Simulation summary

vdW-DF-cx predicts that BiSbGa2Te6 (space group Pm) (-2.25% uniaxial strain along [010], other dimensions held) has a near-Fermi-level density of states (DOS, window half-width ≈ 0.2 eV) of 0.361 states/eV per atom.
GGA-PBE gives GaNbS2Se2 (space group P3m1) (on the lattice of ScNbS2Se2) a near-Fermi-level density of states (DOS, window half-width ≈ 0.2 eV) of 0.839 states/eV per atom.
GGA-PBEsol gives a sheet of Nb2SSe3 (on the lattice of Re2SSe3) a near-Fermi-level density of states (DOS, window half-width ≈ 0.2 eV) of 0.935 states/eV per atom.
TPSS gives AlIn2AsSb2 (space group F222, No. 22) (+3% biaxial strain in the (001) plane) a near-Fermi-level density of states (DOS, window half-width ≈ 0.2 eV) of 0.429 states/eV per atom, a strain-induced change in total energy of 12.81 meV atom⁻¹ and an average in-plane stress (tensile positive) of 2.877 GPa.
GGA-PBE predicts that half-Heusler BiPtDy (+1% biaxial strain in the (001) plane) (remark: doubtful: the cells may be in different spin or electronic states, so their differences needn't come from the stated change) has a near-Fermi-level density of states (DOS, window half-width ≈ 0.2 eV) of 2.539 states/eV per atom, a Fermi-surface average of v_F of 0.622 10⁵ m/s, a spin polarisation of the electronic states near the Fermi level of -90.38 %, a max. atomic spin moment m_s of 4.732 Bohr magnetons, a strain-induced change in total energy of -12.24 meV atom⁻¹ and an average in-plane stress (tensile positive) of 1.156 GPa.
r²SCAN predicts that Ni3PtGe4 (space group R3, No. 146) has a near-Fermi-level density of states (DOS, window half-width ≈ 0.2 eV) of 0.374 states/eV per atom.
LDA (VWN) predicts that Hg2Au3 (space group C2/m, No. 12) has a near-Fermi-level density of states (DOS, window half-width ≈ 0.2 eV) of 0.277 states/eV per atom.
vdW-DF-cx gives SnTiPbSrS6 (space group F-43m, No. 216) a near-Fermi-level density of states (DOS, window half-width ≈ 0.2 eV) of 0.321 states/eV per atom.